Simulation summary

Crystal  Space group  Theory  Bare plasma frequency ω_pl [eV]  rms band velocity at the Fermi level [×10⁵ m/s]  Figure of merit ρ_0λ [×10⁻¹⁶ Ω m²]  Lowest plasma frequency ω_p [eV]  Largest principal plasma frequency [eV]  Product of bulk resistivity and mean free path (ρ_0λ) along the optimal axis [×10⁻¹⁶ Ω m²]
tetragonal Sr2Ag4SbAs3  P-4m2  r²SCAN  4.26  8.24  23.7  1.20  5.14  16.5